optB88-vdW on rev-vdW-DF2 geometries gives an ordered monolayer of the alkyne C14H26 (R-C≡CH → RCC* + ½ H2, R = dodecyl) on bare Ta(110) (remark: this kind of calculation missed its lab check) a most favourable monolayer density in terms of energy per molecule (of 3.72, 4.35 and 5.21) of 3.72 molecules/nm².

optB88-vdW on rev-vdW-DF2 geometries predicts that an ordered monolayer of the phosphonic acid C11H23O3P (R-PO(OH)2 → RPO3H* + ½ H2, R = undec-10-enyl) on bare (110)-oriented RuAl surface (remark: this kind of calculation missed its lab check; r2SCAN+rVV10's magnetism here may be an artefact) has a packing density with the lower energy per molecule (3.19 vs. 3.99) of 3.19 molecules/nm².

BEEF-vdW on rev-vdW-DF2 geometries predicts that an ordered monolayer of the sulfonic acid C4H10O3S (R-SO3H → RSO3* + ½ H2, R = butyl) on bare NiAl(110) (remark: this kind of calculation missed its lab check) has a packing density with the lower energy per molecule (3.46 vs. 4.33) of 3.46 molecules/nm².

r2SCAN+rVV10 on rev-vdW-DF2 geometries predicts that an ordered monolayer of the phosphonic acid C12H24F3O3P (R-PO(OH)2 → RPO3H* + ½ H2, R = 12,12,12-trifluorododecyl) on bare (111)-oriented rhodium surface (remark: this kind of calculation missed its lab check) has a most favourable monolayer density in terms of energy per molecule (of 3.22, 4.02 and 4.6) of 4.02 molecules/nm².

optB88-vdW on rev-vdW-DF2 geometries gives an ordered monolayer of the alcohol C8H18O (R-OH → RO* + ½ H2, R = octyl) on bare Ni(111) (remark: this kind of calculation missed its lab check) a most favourable monolayer density in terms of energy per molecule (of 3.85, 4.81 and 5.5) of 3.85 molecules/nm².

BEEF-vdW on rev-vdW-DF2 geometries predicts that an ordered monolayer of the thiol C6HF5S (R-SH → RS* + H*, R = pentafluorophenyl, H* on a surface anion) on adsorbate-free monoclinic HfO2(001) surface (remark: this kind of calculation missed its lab check; at one density or more, includes a rearrangement of the surface; at one density or more, the reference surface relaxed to a lower form) has a most favourable monolayer density in terms of energy per molecule (of 1.9, 2.53 and 3.79) of 1.90 molecules/nm².

rev-vdW-DF2 gives an ordered monolayer of the alkene C14H28 (Ge-H* + R-CH=CH2 → Ge-CH2CH2R*, R = dodecyl) on hydrogen-terminated germanium (111) surface with a single hydrogen atom on every outermost germanium atom (remark: this kind of calculation missed its lab check) a packing density with the lower energy per molecule (3.61 vs. 4.81) of 4.81 molecules/nm².

rev-vdW-DF2 gives an ordered monolayer of the carboxylic acid C7HF5O2 (R-COOH → RCOO* + ½ H2, R = pentafluorophenyl) on bare (111)-oriented gold surface (remark: this kind of calculation missed its lab check; without the herringbone reconstruction) a most favourable monolayer density in terms of energy per molecule (of 2.75, 3.43 and 3.92) of 3.92 molecules/nm².

r2SCAN+rVV10 on rev-vdW-DF2 geometries predicts that an ordered monolayer of the phosphonic acid C12H11O3P (R-PO(OH)2 → RPO3H* + H*, R = biphenyl-4-yl, H* on a surface anion) on clean wurtzite ZnO(10-10) slab (remark: this kind of calculation missed its lab check; at one density or more, protons moved, so the layer isn't quite the equation's product) has a most favourable monolayer density in terms of energy per molecule (of 2.39, 2.98 and 3.98) of 2.39 molecules/nm².

rev-vdW-DF2 gives an ordered monolayer of the carboxylic acid C11H5F17O2 (R-COOH → RCOO* + ½ H2, R = 1H,1H,2H,2H-perfluorodecyl) on bare CoSi2(111), ending in a Si-Co-Si trilayer (remark: this kind of calculation missed its lab check) a most favourable monolayer density in terms of energy per molecule (of 2.34, 2.73 and 3.28) of 3.28 molecules/nm².

r2SCAN+rVV10 on rev-vdW-DF2 geometries gives an ordered monolayer of the amine C6H7N (R-NH2 → RNH2*, R = phenyl) on bare (110)-oriented copper surface (remark: this kind of calculation missed its lab check) a most favourable monolayer density in terms of energy per molecule (of 3.19, 3.72 and 4.46) of 3.19 molecules/nm².

BEEF-vdW on rev-vdW-DF2 geometries gives an ordered monolayer of the phosphonic acid C11H23O3P (R-PO(OH)2 → RPO3H* + H*, R = undec-10-enyl, H* on a surface anion) on bare TiO2(110) in the rutile structure (remark: this kind of calculation missed its lab check; sensitive to the slab's thickness; at one density or more, not every molecule is bonded to the surface; at one density or more, protons moved, so the layer isn't quite the equation's product) a most favourable monolayer density in terms of energy per molecule (of 2.61, 3.49 and 5.23) of 2.61 molecules/nm².

r2SCAN+rVV10 on rev-vdW-DF2 geometries gives an ordered monolayer of the carboxylic acid C9H18O2 (R-COOH → RCOO* + ½ H2, R = octyl) on bare θ-TaN(0001), ending in Ta (remark: this kind of calculation missed its lab check; at one density or more, a carboxylate has bent over, and binds through its carbon too) a most favourable monolayer density in terms of energy per molecule (of 3.84, 4.48 and 5.38) of 3.84 molecules/nm².

optB88-vdW on rev-vdW-DF2 geometries gives an ordered monolayer of the phosphonic acid C11H25O4P (R-PO(OH)2 → RPO3H* + ½ H2, R = 11-hydroxyundecyl) on bare (111)-oriented iridium surface (remark: this kind of calculation missed its lab check) a most favourable monolayer density in terms of energy per molecule (of 3.93, 4.49 and 5.24) of 3.93 molecules/nm².

optB88-vdW on rev-vdW-DF2 geometries predicts that an ordered monolayer of the carboxylic acid C12H25NO2 (R-COOH → RCOO* + H*, R = 11-aminoundecyl, H* on a surface anion) on alpha-phase Al2O3 with a clean exposed (0001) plane (remark: this kind of calculation missed its lab check) has a most favourable monolayer density in terms of energy per molecule (of 2.56, 3.41 and 5.11) of 3.41 molecules/nm².

BEEF-vdW on rev-vdW-DF2 geometries gives an ordered monolayer of the thiol C8H18S (R-SH → RS* + ½ H2, R = octyl) on bare β-Mo2N(001) (remark: this kind of calculation missed its lab check; r2SCAN+rVV10's magnetism here may be an artefact) a packing density with the lower energy per molecule (3.69 vs. 5.54) of 3.69 molecules/nm².

rev-vdW-DF2 predicts that an ordered monolayer of the sulfonic acid C12H26O3S (R-SO3H → RSO3* + H*, R = dodecyl, H* on a surface anion) on bare RuO2(110) (remark: this kind of calculation missed its lab check; r2SCAN+rVV10's magnetism here may be an artefact; at one density or more, not every molecule is bonded to the surface; at one density or more, protons moved, so the layer isn't quite the equation's product; at one density or more, without spin, though the layer may be magnetic) has a most favourable monolayer density in terms of energy per molecule (of 2.55, 3.4 and 5.1) of 2.55 molecules/nm².

rev-vdW-DF2 gives an ordered monolayer of the thiol C6HF5S (R-SH → RS* + H*, R = pentafluorophenyl, H* on a surface anion) on bare (10-10)-oriented AlN surface (remark: this kind of calculation missed its lab check) a most favourable monolayer density in terms of energy per molecule (of 2.59, 3.24 and 4.32) of 2.59 molecules/nm².